First-principles data

crystal, symmetry, case, method, remark, result
hafnium niobium selenide (HfNb2Se6), C2/m, "nanosheet, 1-layer", r2SCAN+D3(BJ), -, work function φ 5.29 eV
ScAlO3 perovskite, Pnma, "(100) surface, 10.4 Å film", DFT-HSE06, -, nearest-neighbor distance averaged over all atoms 1.889 Å; film thickness t from the outermost nuclear positions 9.493 Å; shortest nearest-neighbor distance 1.792 Å
BaLaNO, Pca21, "(010) surface, 8.6 Å film", DFT-HSE06, -, specific surface energy 0.42 J m-2
eta-uranium trioxide (100), -, slab thickness = 5.2 Å, DFT-HSE06, -, conduction band minimum below the vacuum level 4.64 eV
titanium antimonide (Ti5Sb), Cmmm, "(010) face, slab thickness = 13.0 Å", DFT-HSE06, -, density of states within about 0.2 eV of the Fermi energy 0.942 states/eV per atom
intermetallic CoCuIn3 (11-20), P3m1, slab thickness = 8.8 Å, DFT-r2SCAN, -, specific surface energy 0.99 J m-2
intermetallic WIr2Al, -, "(110)-oriented film, ~10 Å thick, outermost Al replaced by Ag", DFT-r2SCAN, -, work function φ 5.01 eV
C1 Si6 V10, P-31m, "neutral vanadium-site vacancy (site 1 of 3), vs. pure elements, 34 atoms/cell", DFT-HSE06, doubtful: it includes the strain energy of another functional's geometry, formation enthalpy 2.33 eV